Task: estimate the hybrid DFT (HSE06) result for triclinic C12H20N2O2 [P-1].
Answer: computed smallest direct band-gap energy Eg,dir 3.02 eV and bandgap calculated with spin–orbit coupling (SOC) 2.99 eV

Q: What does hybrid DFT (HSE06) give for orthorhombic UAgBa2S5 [Cmc21]?
A: The computed smallest direct band-gap energy Eg,dir is 1.49 eV.

Task: estimate the hybrid DFT (HSE06) result for tetragonal SrBa3S4 [P4/mmm].
Answer: computed smallest direct band-gap energy Eg,dir 3.12 eV and bandgap calculated with spin–orbit coupling (SOC) 3.07 eV

Q: What does hybrid DFT (HSE06) give for triclinic AuPbO2 [P-1]?
A: The computed smallest direct band-gap energy Eg,dir is 1.91 eV, the bandgap calculated with spin–orbit coupling (SOC) is 1.26 eV and the computed direct band gap with SOC is 1.85 eV.

Q: What does r2SCAN+U give for orthorhombic CuSbF7 [Imma]?
A: The computed smallest direct band-gap energy Eg,dir is 3.42 eV and the bandgap calculated with spin–orbit coupling (SOC) is 3.38 eV.

Q: What does hybrid DFT (HSE06) give for SrTbCuSe3 [Cmcm] (remark: 4f levels left out)?
A: The computed smallest direct band-gap energy Eg,dir is 2.10 eV.

Q: What does hybrid DFT (HSE06) give for Na2H2Se [C2/c]?
A: The computed smallest direct band-gap energy Eg,dir is 4.31 eV and the bandgap calculated with spin–orbit coupling (SOC) is 4.12 eV.

Q: What does DFT (r2SCAN) give for trigonal Cr2NdRbO8 [P-3m1] (remark: 4f levels left out)?
A: The computed smallest direct band-gap energy Eg,dir is 3.00 eV.